Computed values

Crystal  Space group  Theory  Result  measured
LiCl·H$_2$O  Cmcm  r²SCAN  density 1.81 g/cm³; energy above competing phases -20 meV/atom; cohesive energy 3.55 eV/atom  LiCl(H2O) (tetragonal, P42/nmc): density 1.78 g/cm³
CaFe$_2$Si$_2$  I4/mmm  r²SCAN  density 4.37 g/cm³; energy above competing phases 27 meV/atom; cohesive energy 4.50 eV/atom; states at Fermi level 0.37 per eV per atom  -